## SiO2 glass with six Si atoms per OH group (represented by Si36O75H6), reaction Si-O + H2 → Si-H + H-O of one molecule with one Si-O bond, at a typical Si–O–Si linkage of 131°, breaking bond 1.62 Å, target Si bonded to 4 O, leaving O to 2 Si
PBE0-D3(BJ) on r2SCAN+rVV10 geometries results
remark: the glass is a bond-switching model
computed gap of the cell at Γ (before the molecule comes): 8.18 eV
computed gap of the cell at Γ (with the molecule beside it, before it reacts): 8.14 eV
computed gap of the cell at Γ (at the transition state): 7.25 eV
computed gap of the cell at Γ (in the product): 7.80 eV

## the reaction TiBr2* → TiBr* + Br* on Al-terminated Al3Ti(110)
rev-vdW-DF2 results
remark: this method puts whole depositions too far uphill; the program warned about an electronic state
reaction energy (each species adsorbed separately): 0.60 eV

## RhIn3 (P4_2/mnm), after r2SCAN structural relaxation
r2SCAN + SOC + Boltzmann transport with a constant relaxation time results
remark: the same calculation in r2SCAN missed its lab check on Hall coefficients for a constant mean free path; a component's sign depends on the scattering that is assumed
ordinary weak-field Hall coefficient at 295 K (negative if electron-like) (field along a): -4.27 ×10⁻¹⁰ m³/C
ordinary weak-field Hall coefficient at 295 K (negative if electron-like) (field along c): -21.9 ×10⁻¹⁰ m³/C
ordinary weak-field Hall coefficient at 295 K (negative if electron-like) (averaged over directions): -10.2 ×10⁻¹⁰ m³/C

## amorphous InGaZnO4 (cooled at 3 K/ps), Zn atom (bonded to 4 O at 1.97 to 2.06 Å), defect-free, quenched sample 4
LAK on r2SCAN geometries results
remark: such values missed their lab check; a learned potential made the glass
quadrupole coupling C_Q of ⁶⁷Zn: 25.5 MHz

## platinum dialuminide (Fm-3m), C bound to the Al vacancy
RPBE on rescaled r2SCAN geometries results
remark: not checked against measurements; a lower, broken-up form of the interstitial isn't counted
log10 of the vacancies per host atom needed to trap half of the C (100 °C): -13.1
log10 of the vacancies per host atom needed to trap half of the C (400 °C): -7.7
log10 of the vacancies per host atom needed to trap half of the C (800 °C): -5.2

## Ru (0001), bare, reaction [C6H17N2Si]* + TiCl4 → Cl* + [C6H17N2Si]TiCl3* at a full inhibitor layer of bis(dimethylamino)dimethylsilane (bound by SiMe2(NMe2)2 → SiC6H17N2* + ½ H2; 1.9 per nm²), 1.57 nm² of surface per supercell
r2SCAN+rVV10 results
remark: not checked against measurements; from a constrained structure, not a true saddle; the adsorbed precursor is ionized, so this holds only at about one per cell
activation barrier (from the adsorbed state): 0.35 eV

## iridium (Fm-3m), compressed along the [100] axis, cell otherwise free to relax
r2SCAN results
lowest phonon frequency (over a small supercell's wavevectors without the translations, negative if imaginary, at 8% compressive strain): 1.63 THz

## tetragonal SrTiO3 (I4/mcm), vacancy of Ti, charge -3, spin 1/2, about C1 symmetry, nucleus: O with 1 Ti at 1.94 Å and 4 Sr at 2.44 to 3.05 Å, with the most spin
HSE06 results
remark: this charge is never the stable one; some of the distortion may be the host's own
net p spin on the atom (in its PAW sphere): 0.592 electrons

## Σ73 (11 -3 4)[11-2] symmetric tilt grain boundary in bcc Mo
PBEsol results
remark: the same calculation in r2SCAN missed its lab check
grain boundary energy: 2.112 J/m²

## Nb-doped ZnO (P63mc, 2.08% of Zn sites substituted, 8.8×10²⁰ cm⁻³), periodic array of neutral dopants, at the undoped r2SCAN lattice, site symmetry m, no spin-orbit coupling
r2SCAN results
remark: not checked against measurements; another form is close in energy, and other methods may prefer it
magnetic moment per dopant: 1.06 μB
magnetic moment on Nb: 0.80 μB
magnetic moment on Nb's neighbors: 0.05 μB

## Mn-for-Al substitution at the (112)[1-10] symmetric tilt grain boundary in the θ phase CuAl2, solute coverage of one atom per 0.83 nm²
PBEsol results
remark: not checked against measurements; the fracture surfaces are metastable
Rice-Wang change in the work of separation per solute atom (negative if embrittling) (solute at its most stable site on either fracture surface): 0.32 eV

## isolated slab with 5 metal-atom layers built from bulk ferroelectric Pca21 Hf0.5Zr0.5O2 in the (111) orientation, polarization along c, alternating Hf and Zr planes, 1 O per 45 Å² cell on each surface replaced by 2 Cl each
r2SCAN+rVV10 results
remark: not checked against measurements; it may have no barrier to the lower form; only metastable; the k-mesh can miss a band edge
electron affinity (from the bulk band edge, polarization's positive face): 2.25 eV
electron affinity (from the bulk band edge, polarization's negative face): 4.45 eV

## the gas-phase reaction V(NHMe)4 → V(NHMe)3 + NHMe
a collision-limit estimate on PBE0-D3(BJ) results
remark: not checked against measurements
log10 of an upper bound on the high-pressure rate constant in s⁻¹ (200 °C): -12.4
log10 of an upper bound on the high-pressure rate constant in s⁻¹ (300 °C): -6.8
log10 of an upper bound on the high-pressure rate constant in s⁻¹ (400 °C): -2.8

## the aqueous equilibrium [Pd(H2O)4]²⁺ + C2H3N3 ⇌ [Pd(C2H3N3)(H2O)3]²⁺ + H2O, ligand, in any protonation state: 1,2,4-triazole
r2SCAN-D4/SMD//B3LYP-D4 with no outer waters results
remark: the same calculation in ωB97M-V/SMD missed its lab check; the method's mean absolute error on like measurements is 8.8 log units
log10 of the binding constant at 25 °C: 11.1

## CH3NH2 adsorbed on Ni(111)
RPBE//rev-vdW-DF2 results
remark: the same calculation in rev-vdW-DF2 missed its lab check on binding energies
harmonic free energy of adsorption at 10 Pa (200 °C): 0.79 eV
harmonic free energy of adsorption at 10 Pa (300 °C): 1.04 eV
harmonic free energy of adsorption at 10 Pa (400 °C): 1.28 eV

## amorphous In-Ga-Zn oxide (In:Ga:Zn = 1:1:2), In atom (bonded to 5 O; 3.33 Å from the defect) at interstitial H (charge -1; as a hydroxyl; nearest metals In at 2.5 Å, In at 2.6 Å, Zn at 2.6 Å, Zn at 2.8 Å and In at 2.9 Å)
LAK on r2SCAN geometries results
remark: such values missed their lab check, which had only other elements; a learned potential made the glass; metals trap two of the electrons, and in HSE06 such forms are almost never as stable as charge +1
quadrupole coupling C_Q of ¹¹⁵In: -218 MHz

## AlN(0001) with three NH2 and one NH3 per four surface Al atoms, reaction N-H* + MoCp2H2 → N-MoH(C5H5)2* + H2 (MoCp2H2 = bis(cyclopentadienyl)dihydridomolybdenum), 1.00 nm² surface unit cell, gas-phase pressure of 10 Pa
transition-state theory on r2SCAN+rVV10 results
remark: this method missed its lab check on sticking probabilities; a higher saddle may lie on the way; an upper limit; the polar slab has an unscreened field; with estimated vibrations
log10 of the prefactor of the reaction from the adsorbed state in s⁻¹ (250 °C): 12.5
log10 of the rate constant of the reaction from the adsorbed state in s⁻¹ (250 °C): -21.8

## fluorinated (-111) facet of m-HfO2 carrying 18.3 F per square nanometre, reaction Hf* + 4 F* + HNMe2(g) → Hf vacancy + HfF3(NMe2)(g) + HF(g) at a top Hf atom (originally bonded to already come out onto the surface, 6.3 Å from its site, and has 6 F), rebuilt surface structure, A_cell = 1.31 nm²
RPBE//r2SCAN+rVV10 results
remark: r2SCAN+rVV10 missed its lab check on which materials etch; the surface has many rebuilt forms, and lower ones may exist; the surface is metastable, as it has a lower form
overall reaction energy per atom removed: 2.21 eV

## Si(100)-(2×1), with one H on each dimer atom, reaction Si-H* + MoOF4 → Si-F* + MoHOF3, 1.18 nm² cell
r2SCAN+rVV10 results
remark: not checked against measurements
reaction energy (from the separated reactants to the adsorbed products): -0.30 eV
reaction energy (from the separated reactants to the separated products): 0.21 eV
desorption energy of the gaseous product: 0.51 eV

## Heusler YPd2Pb (Fm-3m), after r2SCAN structural relaxation
HSE06 results
remark: the lattice has imaginary phonons at 295 K in one or more functionals
mean Fermi velocity: 7.80 ×10⁵ m/s

## amorphous hydrogenated silicon with 10 at.% hydrogen content (simulated as H12Si108), reaction Si-H + HF → Si-F + H2 of one molecule with one Si-H bond, arithmetic mean across 3 typical bonds
r2SCAN on r2SCAN+rVV10 geometries results
remark: barely checked against measurements; a learned potential made the glass; some cells of the glass have a lower form; probably about 0.2 eV too low, to judge by coupled cluster on molecules
transition-state energy (relative to the free gas and the empty glass): 1.41 eV

## monoclinic (P21/c) ZrO2 with La on 6.25% of cation sites and H on 3.12% of anion sites, cell and ions relaxed to zero stress, single Zr30La2O62H2 SQS cell
r2SCAN+rVV10 results
effective coordination number of H: 2.9
mean bond length of H: 2.089 Å

## gaseous BCl2(NEt2), name: dichloro(diethylamino)borane
PBE0-D3(BJ)//ωB97X-D3(BJ) results
remark: not checked against measurements; the ion is at best metastable
anion vertical detachment energy: 0.70 eV

## an isolated pair of neutral Cs and Hg atoms, lowest electronic state found, classical scattering by the repulsive part of the potential, by centre-of-mass energy
scalar-relativistic CCSD(T) results
remark: not checked against measurements
momentum-transfer cross section (at 100 eV): 6.18 Å²
momentum-transfer cross section (at 300 eV): 4.02 Å²
momentum-transfer cross section (at 1000 eV): 2.35 Å²
momentum-transfer cross section (at 3000 eV): 1.31 Å²

## ZrO2 (polar orthorhombic, Pca2_1) co-doped with Al on 6.25% and Gd on 6.25% of cation sites, with charge-compensating vacancies on 3.12% of the O sublattice, at zero stress, single quasirandom Zr28Al2Gd2O62 supercell without domain walls, tensor axes: 1 long axis, 3 along P (P = 0 in fluorite)
HSE06 results
remark: not checked against measurements; a more distorted form of the stress-free polar phase is lower
elastic constant C44: 73 GPa
elastic constant C55: 41 GPa
elastic constant C66: 90 GPa

## lone Ca atom on a substrate-free pristine 1T-HfS2 single layer
HSE06+rVV10 on r2SCAN+rVV10 geometries results
remark: the same calculation in r2SCAN+rVV10 missed its lab check; may not be converged
energy relative to the free atom (at the transition state for passing through): 2.10 eV

## non-crystalline In-Zn oxide of metal composition In:Zn = 2:1, Zn atom (neighbours O at 1.94, 1.95, 2.02 and 2.05 Å; H at 1.85 Å; nearest metal Zn at 2.75 Å; 1.85 Å from the defect) at interstitial H (charge 0; as H on metal; nearest metals Zn at 1.8 Å, Zn at 1.9 Å, Zn at 2.4 Å, In at 2.6 Å and In at 2.9 Å)
r2SCAN results
remark: a learned potential made the glass; the structure isn't a minimum in HSE06; this form is never the stable one in HSE06
net s spin on the atom (in its PAW sphere): -0.011 electrons
net p spin on the atom (in its PAW sphere): -0.004 electrons
net d spin on the atom (in its PAW sphere): 0.055 electrons

## hydroxyl-terminated α-Al2O3(0001) at a bridging OH coverage of 15.3 nm⁻², surface Al atom (bonded to 6 O, and to Al of the adsorbate; 3.1 Å below the adsorbate-free surface's top heavy atom) beside the adsorbed product of the step O-H* + (O)2AlCl* → (O)3Al* + HCl (earlier: AlCl3 monomer binds at O-H and loses Cl as HCl, then the grafted group loses Cl as HCl to another O-H), coverage 0.73 × 10¹⁴ cm⁻²
HSE06 ΔSCF on r2SCAN+rVV10 geometries results
remark: its lab check passed, but had no case like this; the product may have lower forms
core-level Al 2p3/2 binding-energy shift (relative to the substrate's own line): 0.10 eV

## SiHI* → SiH* + I* on the Mo/Si-terminated (110) surface of tetragonal MoSi2
harmonic transition-state theory on optB88-vdW//rev-vdW-DF2 results
remark: the same calculation in rev-vdW-DF2 missed its lab check on barriers; the saddle is mainly another motion than the bond's breaking
log10 of the forward rate constant in s⁻¹ (200 °C): 10.3
log10 of the forward rate constant in s⁻¹ (300 °C): 10.7
log10 of the forward rate constant in s⁻¹ (400 °C): 10.9
log10 of the backward rate constant in s⁻¹ (300 °C, per site at unit coverages): 6.5

## In-Ga-Zn oxide (amorphous, 5:1:6 metal atomic ratio), O atom (neighbours Zn at 1.96 Å (which has 4 O), Ga at 1.99 Å (3 O), Zn at 2.00 Å (4 O), Zn at 2.09 Å (4 O); 3.05 Å from the defect) at an O vacancy (charge 0; the missing O was bonded to 1 In, 1 Ga and 1 Zn; nearest metals Ga at 1.5 Å, Zn at 1.7 Å, In at 2.4 Å, Zn at 3.2 Å and In at 3.7 Å)
r2SCAN results
remark: not checked against measurements; a learned potential made the glass; with the core hole its sign may differ
initial-state O 1s binding-energy shift (relative to its element's mean in the defect-free film): 0.36 eV
initial-state O 1s binding-energy shift (relative to the same atom without the defect): -0.42 eV

## electron-impact cracking of AlH(NCO) gas to AlH⁺ + NCO + 2e⁻
r2SCAN-D4//ωB97X-D3(BJ) results
remark: not checked against measurements
thermochemical threshold energy at 0 K: 12.07 eV

## elemental tantalum (Im-3m), free-standing (110) slab, 1.4 nm thick,, 6-atomic-layer-thick film
r2SCAN results
relaxed interlayer spacing (layers 1 and 2 from the top): 2.230 Å
relaxed interlayer spacing (layers 2 and 3 from the top): 2.340 Å
relaxed interlayer spacing (layers 3 and 4 from the top): 2.339 Å